First-principles data

Calculations on ScTaMnCo (P4mm) with GGA-PBE yield a calculated E_gap of 0.00 eV.